Simulation summary

crystal	space group	system	functional	remark	result
rhombohedral YOF	R-3m, no. 166	Ru-for-Y substitution	r2SCAN meta-GGA	-	distance from the Ru atom to its nearest neighbour, O (charge -3) 2.08 Å; displacement of the Ru atom from the lattice site (charge -3) 1.24 Å
substitutional F at the O site in a-InGaZnO with In:Ga:Zn = 2:2:1	-	EF at CBM, vs. ½F₂ and ½O₂, original O-site coordination: 1 Ga (1.86 Å) + 2 In (2.09, 2.23 Å)	DD-PBE0	a learned potential made the glass; not checked against measurements; one site in one model	formation energy (charge +1) -0.67 eV; formation energy (charge -1) -0.05 eV
a vacancy of N at the 180° domain wall on (21-30) in wurtzite AlN	-	an IDB* with a kink every 2½ cells, whose step moves those kinks, at +2% biaxial strain across the polar axis, charge +1, one defect per 82 Å² of wall	LDA on r²SCAN+rVV10 geometries	not checked against measurements; uncorrected for its images' field, which can attract the wall	barrier for the wall to step through the defect (easier direction) 0.435 eV; barrier for the wall to step through the defect (harder direction) 0.436 eV; highest overall climb for the wall to pass the defect (easier direction) 0.958 eV; highest overall climb for the wall to pass the defect (harder direction) 0.981 eV
TiN(100) (bare) versus OH-terminated a-SiO₂ at 4.1 per nm²	-	initial uptake of (2,4-dimethylpentadienyl)(ethylcyclopentadienyl)ruthenium after the inhibitor acetylacetone (enol) (100 Pa; a layer with a one-molecule gap in each cell wherever it stays), P_prec = 10 Pa	transition-state theory on optB88-vdW//r²SCAN+rVV10 (no better than guessing on published processes)	r2SCAN+rVV10 missed its lab check on sticking probabilities; first steps on ideal surfaces, not a film's selectivity; one patch of a glass that a learned potential made; the slab has a lower form; this approach missed its lab check on selectivity; uptake on SiO2 is rough; uptake on TiN(100) may be too low	log10 of the uptake rate on TiN(100) over that on SiO2 (250 °C) -42.9; log10 of the uptake rate on TiN(100) over that on SiO2 (350 °C) -37.0
bare RuAl(110)	-	Si atom (bonded to 2 C and 2 Cl) of intact adsorbed SiMe2Cl2, coverage 1.00 per nm²	r²SCAN+rVV10	at best metastable, as a reacted form is lower	shortest bond length Si-C 1.84 Å; longest bond length Si-C 1.85 Å; bond length Si-Cl 2.08 Å; height above the adsorbate-free surface's top heavy atom 3.7 Å
amorphous mixed oxide of indium, gallium and zinc in the atomic proportions 3:1:2	-	O atom (bonded to 1 In and 3 Zn; 3.82 Å from the defect) at interstitial H (charge +1; as a hydroxyl; nearest metals Zn at 2.2 Å, Ga at 2.5 Å, In at 2.6 Å, In at 2.9 Å and In at 2.9 Å)	HSE06 on r²SCAN geometries	such values missed their lab check; a learned potential made the glass	quadrupole coupling C_Q of ¹⁷O 2.65 MHz
amorphous SiO₂ with 4.1 OH/nm²	-	reaction [C2H3O2]* + Hf(NO3)4 → NO3* + [C2H3O2]Hf(NO3)3 at a full inhibitor layer of acetic acid (bound by AcOH + OH* → C2H3O2* + H2O; 3.4 per nm²), less one molecule per cell,, at a gas pressure of 10 Pa, in a 1.45 nm² simulation cell	transition-state theory on rev-vdW-DF2//r²SCAN+rVV10	not checked against measurements; one patch of a glass that a learned potential made; the slab has a lower form; with estimated vibrations	log10 of the net rate per site in s⁻¹, ignoring competing reactions (150 °C) -13.7; log10 of the net rate per site in s⁻¹, ignoring competing reactions (250 °C) -11.6; log10 of the net rate per site in s⁻¹, ignoring competing reactions (350 °C) -10.2
amorphous mixed oxide of indium, gallium and zinc in the atomic proportions 2:1:2	-	Zn atom (bonded to 4 O; 3.78 Å from the defect) at an O vacancy holding two H (charge +2; as one H on metal and a hydroxyl; the missing O was bonded to 1 In, 1 Ga and 2 Zn; nearest metals Zn at 1.8 Å, Zn at 2.0 Å, Ga at 2.2 Å, In at 2.9 Å and Zn at 3.3 Å)	r2SCAN meta-GGA	not checked against measurements; a learned potential made the glass; without the cell's charged background, about 0.2 eV higher per unit of positive charge; with the core hole its sign may differ	initial-state Zn 1s binding-energy shift (relative to its element's mean in the defect-free film) 0.14 eV; initial-state Zn 1s binding-energy shift (relative to the same atom without the defect) 0.05 eV
elementary step SiH₃CH₃* → SiH₂CH₃* + H* on the Si-terminated (210) surface of HfSi (cell with b < c < a)	-	-	harmonic transition-state theory on RPBE//rev-vdW-DF2	-	log10 of the forward rate constant in s⁻¹ (200 °C) 11.5; log10 of the forward rate constant in s⁻¹ (300 °C) 11.8; log10 of the forward rate constant in s⁻¹ (400 °C) 12.0; log10 of the backward rate constant in s⁻¹ (300 °C, per site at unit coverages) 11.0; log10 of the reaction probability per collision from the gas (300 °C) -1.0
isolated neutral H–I atom pair	-	lowest-energy electronic solution found, interaction potential in units of the bare nucleus–nucleus Coulomb energy	scalar-relativistic r²SCAN	not checked against measurements	screening function (0.6 Å apart) 0.0591; screening function (0.7 Å apart) 0.0418; screening function (0.8 Å apart) 0.0284; screening function (0.9 Å apart) 0.0180; screening function (1 Å apart) 0.0101; screening function (1.1 Å apart) 0.00421
cluster of 6 In atoms on Mo(110)	-	not reacted with the substrate	DFT (PBEsol)	the same calculation in r2SCAN+rVV10 missed its lab check; a larger cell may hold a lower, longer shape	energy of the heaped or upright form less the flat-lying form 1.05 eV
Ge in place of one Si atom in the top plane of the Ni/Si-terminated NiSi(010) surface	-	axes b < a < c	BEEF-vdW on rescaled rev-vdW-DF2 geometries	the same calculation in rev-vdW-DF2 missed its lab check on pure metals	substitution energy (Ge taken from solid Ge, Si returned to solid Si) -0.20 eV; segregation energy (from the like site 5.0 Å deep, negative if this site is favored) -0.73 eV